Calculated properties

Zn2MnF6 (zinc manganese fluoride) [R3, #146] by r2SCAN+U and HSE06 => elastic constant (C15) 1.7 GPa